Calculations on an O vacancy with 2 N in place of 2 O beside it near the interface of orthorhombic Hf0.5Zr0.5O2(100) on amorphous Al2O3 (0.0 Å into the amorphous Al2O3 from interface 1) with TASK (remark: one site in one model; a metastable level in HSE06; the defect moves or rebonds away from this site; includes a wider rearrangement of the stack; the same calculation in HSE06 missed its lab check) yield a CTL (+1/0) relative to the o-Hf0.5Zr0.5O2 VBM of 2.04 eV.
With optB88-vdW//rev-vdW-DF2, we obtain for the reaction Co(Me-amd)2(g) → Co(s) + 7/2 C(s) + 2 N2(g) + 9/2 CH4(g) (Me-amd: N,N'-dimethylacetamidinate) (remark: this method missed its lab check, putting depositions too far uphill) a ZPE-uncorrected reaction energy (electronic energies only) of -3.90 eV, a Gibbs reaction energy at 200 °C, all gases at 1 bar each of -7.58 eV, a Gibbs reaction energy at 300 °C, all gases at 1 bar each of -8.25 eV and a Gibbs reaction energy at 400 °C, all gases at 1 bar each of -8.90 eV.
Calculations on the reaction Ir(CH3C(O)CHC(CH2)O)(acac)2* → Ir(acac)2* + CH3C(O)CHC(CH2)O* on Ir(100) (acac: acetylacetonate) with RPBE//rev-vdW-DF2 (remark: the barrier may be too low, as DFT didn't follow the whole path) yield an activation energy from the adsorbed reactant of 0.25 eV.
With rev-vdW-DF2, we obtain for the band of the bend of OH bonded to Ga (the lower in wavenumber of 2 such; 2 modes per cell) at the reacting site after the step O-H* + MoO2Cl2 → O-MoO2Cl* + HCl on OH/H-terminated GaAs(110) (one OH on each surface Ga, one H on each surface As) (1.4 nm² cell) (remark: the product may have lower forms) a harmonic band position averaged over modes with intensities as weights of 841 cm^-1.
With r2SCAN + defect scattering theory, we obtain for interstitial N next to a vacancy of Si in TiSi2 (space group Cmcm) (vacancy on the 4c Si site whose nearest neighbor is Si at 2.51 Å, in a hole beside the vacant site) (remark: not checked against measurements) an orientationally averaged specific residual resistivity (dilute limit) of 73.0 μΩ cm per at.%, a dρ_0,a/dc (c → 0) of 31.2 μΩ cm per at.%, a Δρ0,b/c in the dilute limit of 137 μΩ cm per at.% and a dilute-limit defect resistivity per at.% for current along c of 51.2 μΩ cm per at.%.
Calculations on Mg_3 cluster adsorbed on Ti(0001) (lowest form found, unreacted with the surface) with RPBE (remark: the same calculation in r2SCAN+rVV10 missed its lab check; the slab's magnetism may be an artefact) yield an Eb/n relative to isolated adatoms (positive = attractive) of -0.01 eV, a binding energy of one atom to the rest of the adsorbed cluster, relative to an isolated adatom (positive if bound) of 0.02 eV, an energy per metal atom referenced to the bulk phase of the metal of -0.29 eV and a per-atom atomization energy of the supported cluster, to free atoms and the bare surface of 1.63 eV.
Calculations on an O atom (neighbours In at 2.09 Å (which has 5 O), In at 2.21 Å (5 O), In at 2.25 Å (5 O), In at 2.29 Å (6 O); 2.47 Å from the defect) at an O vacancy with one H 3.4 Å away (charge -1; as H on metal; the missing O was bonded to 3 In and 1 Zn; the metals nearest to the vacant site are In at 1.7 Å, In at 2.0 Å, In at 2.4 Å, In at 2.5 Å and Zn at 3.7 Å) in amorphous ternary oxide containing indium and zinc in a mole ratio of 5 to 1 with DFT (r2SCAN) (remark: not checked against measurements; a learned potential made the glass; the structure isn't a minimum in HSE06; it may ionize in a larger cell; metals trap two of the electrons, and in HSE06 such forms are almost never as stable as charge +1; without the cell's charged background, about 0.2 eV higher per unit of positive charge; with the core hole its sign may differ) yield an initial-state O 1s binding energy relative to the average for oxygen in the defect-free film of 0.22 eV and an O 1s binding energy shift without final-state effects, relative to the same atom in the absence of the defect of 0.58 eV.
Calculations on the reaction Ti(N(CH3)2)2Cl2* → Ti(CH3NCH2)(N(CH3)2)Cl2* + H* on Al-terminated Al3Ti(110) precovered with 5.0 C2H5 per nm² (1.4 nm² cell) with harmonic transition-state theory on optB88-vdW//rev-vdW-DF2 (remark: the same calculation in rev-vdW-DF2 missed its lab check on clean surfaces' barriers; the barrier may be too high, as the path starts above the reactants' lowest state; the program warned about an electronic state; the layer rearranges into a higher form than its reference, and a lower one may exist; may be too fast, as any rise to the separated fragments isn't counted) yield a log10(k1/s⁻¹), forward step, T = 200 °C of -8.0, a log10(k1/s⁻¹), forward step, T = 300 °C of -4.2, a log10(k1/s⁻¹), forward step, T = 400 °C of -1.5 and a log10 of the unblocked reaction probability per gas-surface encounter at 300 °C (no blocking by the layer) of -16.1.
With rev-vdW-DF2, we obtain for an atomic N overlayer on ZrSi2(021) with Si termination (axes c < a < b, 4.9 N atoms/nm²) (remark: this method missed its lab check on pure metals) an average N adsorption energy referenced to gaseous NH3 less 3/2 H2, negative if exothermic of -0.11 eV.
Calculations on a surface Ta atom (bonded to 5 N, and to S of the adsorbate; 0.7 Å below the adsorbate-free surface's top heavy atom) beside intact adsorbed thiophene on bare cubic TaN(100), distorted (coverage 0.65 per nm²) with RPBE ΔSCF on r2SCAN+rVV10 geometries (remark: its lab check passed, but had no case like this; the thin slab distorts; the surface is metastable, as it has a lower form; the slab is probably too thin, so it may be 0.4 eV off) yield a ΔEB(Ta 4f7/2) relative to the substrate line of -0.17 eV.
Calculations on the band of the N-H stretch of weakly hydrogen-bonded NH bonded to two Hf and Si (one mode per cell) at the reacting site after the step N-H* + SiMe3(NMe2) → N-SiMe3* + HNMe2 on aminated monoclinic HfO2(001) with 3.8 bridging NH2 and 3.8 bridging OH per square nanometre (1.1 nm² cell) with DFT-PBEsol (remark: such values missed their lab check in r2SCAN+rVV10; the product may have lower forms) yield a harmonic vibrational wavenumber ν̃ of 3280 cm^-1.
Calculations on Sc substituting for Si in low quartz (silicon dioxide) with DFT (r2SCAN) yield a shortest Sc–O bond length, q = +3 of 1.89 Å and a Sc off-site displacement, q = +3 of 2.21 Å.
With rev-vdW-DF2//r2SCAN+rVV10, we obtain for the etch step *W + *NH2 + HF(g) → *W-F + NH3(g) (HF turning NH2 into NH3; once the site has reacted with 2 HF) on bare tetragonal W2N(001), of the β-Mo2N type (1.46 nm² cell) (remark: not checked against measurements; its electronic state is in doubt; the surface is metastable, as it has a lower form) a reactant adsorption energy before reaction (negative means binding) of -0.72 eV, a ΔE_rxn (separated reactants → separated products) of 0.53 eV and an energy of the adsorbed product state with respect to the separated reactants of -1.28 eV.
Calculations on CH2 adsorbed on Ru(0001) precovered with 1.9 (MeCp) per nm² (1.59 nm² cell) with r2SCAN+rVV10//rev-vdW-DF2 (remark: the same calculation in rev-vdW-DF2 missed its lab check on clean surfaces) yield a formation energy relative to CH4(g) and H2(g) of 0.49 eV.
With HSE06 on r2SCAN geometries, we obtain for an In atom (bonded to 6 O; 3.75 Å from the defect) at an O vacancy holding one H (charge -1; as H on metal; the missing O was bonded to 4 In; nearest metals In at 1.7 Å, In at 2.3 Å, In at 2.4 Å, In at 2.7 Å and In at 3.2 Å) in amorphous In-Ga oxide (In:Ga = 3:1) (remark: such values missed their lab check, which had only other elements; a learned potential made the glass; it may ionize in a larger cell; metals trap two of the electrons, and in HSE06 such forms are almost never as stable as charge +1) a ¹¹⁵In quadrupole coupling C_Q (eQV_zz/h) of 183 MHz.
With RPBE//rev-vdW-DF2, we obtain for SiH3SiHSiH3 on Ni/Si-terminated NiSi(111) with 1.9 dmap nm⁻² preadsorbed (1.54 nm² cell, dmap: 1-dimethylamino-2-propoxide) (remark: the same calculation in rev-vdW-DF2 missed its lab check on clean surfaces; the layer has a lower arrangement that the search missed) a formation energy relative to SiH4(g) and H2(g) of 0.22 eV.
With ωB97M-V without VV10//ωB97X-D3(BJ), we obtain for gaseous Se(NH2)(NHtBu) (name: amido(tert-butylamido)selenium) (remark: not checked against measurements) a mean static electronic polarisability of 14.5 Å^3.
With r2SCAN+rVV10, we obtain for the Fe(001)/P4mm-KNbO3(001)/Fe(001) junction in short circuit (17 cation planes thick, ending in KO, bcc Fe strained to fit the film, abrupt single-domain model, planes counted from the interface that the polarization points away from) (remark: not checked against measurements) an out-of-plane polar cation–anion displacement δz in cation plane 13 of 0.05 Å, an out-of-plane polar cation–anion displacement δz in cation plane 14 of 0.09 Å, an out-of-plane polar cation–anion displacement δz in cation plane 15 of 0.03 Å, an out-of-plane polar cation–anion displacement δz in cation plane 16 of 0.09 Å and an out-of-plane polar cation–anion displacement δz in cation plane 17 of -0.22 Å.
With r2SCAN+rVV10, we obtain for the reaction In(CH3)3(g) → In(CH3)2* + CH3* (dissociative adsorption; In(CH3)2 goes to the N atom and CH3 to the In atom) at two top atoms that face each other across a trough (bare In and bare N) on clean InN(10-10) surface (1.61 nm² cell) an In–N distance for the bond formed in the reaction, in the product of 2.18 Å and a C–In distance for the bond formed in the reaction, in the product of 2.20 Å.
Calculations on Ga substituting for C in Mo2C (molybdenum hemicarbide) (space group Pbcn) with RPBE on r2SCAN geometries (remark: not checked against measurements) yield a solution energy of Ga relative to bulk Ga and diamond of 4.57 eV.
With r2SCAN + T-matrix and Boltzmann transport, we obtain for a substitutional Er impurity in α-germanium (charge +1, Er relaxed off the site, no free-carrier scattering, 1e20 defects/cm³) (remark: this method missed its lab check on dopants that give free carriers; rough, as its electronic state depends on the k-points; sensitive to a small gap between the defect's levels; its structure depends on the supercell's size) a lattice thermal conductivity suppression (1 − κL/κL,0) at room temperature of 61 % and a defect contribution to the thermal resistivity at room temperature of 26 m K/kW.
With rev-vdW-DF2, we obtain for CH3CHCHC(CH3)O adsorbed on θ-CuAl2(101) (Al/Cu-terminated) (remark: this method missed its lab check on binding energies) a harmonic Gibbs free energy of adsorption at 10 Pa and 200 °C of -0.36 eV, a harmonic Gibbs free energy of adsorption at 10 Pa and 300 °C of -0.07 eV and a harmonic Gibbs free energy of adsorption at 10 Pa and 400 °C of 0.22 eV.
Calculations on SiF2CH3* → CH3* + SiF2* on HfSi(210) (Si-term., b < c < a) with RPBE//rev-vdW-DF2 yield an activation energy from the adsorbed reactant of 1.05 eV.
Calculations on Be substituting for Mg in ZnMgSe2 (space group P-4m2) (an ordered alloy) with DD-RSH-CAM (remark: a charge may not be stable; a further charge may be stable) yield an upper limit of the stable charge-state range of 2 e and a minimum stable charge q_min of 0.00 e.